DFT results

crystal & system & theory & remark & 0 K thermochemical threshold energy [eV] \\
\hline
electron-attachment-induced fragmentation of vapor-phase ZnFCl into ZnF⁻ and neutral Cl & - & PBE0-D3(BJ)//ωB97X-D3(BJ) & not checked against measurements & 2.43 \\
gas-phase dissociative ionization e⁻ + SiH3CH2SiH2Me → CH3SiH2CH2SiH2⁺ (rearranged) + H + 2 e⁻ & parent molecule: 1,3-disilabutane & PBE0-D3(BJ)//ωB97X-D3(BJ) & not checked against measurements & 9.96 \\
gas-phase dissociative electron attachment e⁻ + AlMe2(OCH2CF3) → AlMe2 + OCH2CF3⁻ & - & r2SCAN-D4//ωB97X-D3(BJ) & not checked against measurements & 2.56 \\
gas-phase dissociative ionization e⁻ + W(OMe)3 → W(OMe)2 + OCH3⁺ (rearranged) + 2 e⁻ & - & ωB97M-V//ωB97X-D3(BJ) & not checked against measurements; a ground state's spin is unsure & 10.65 \\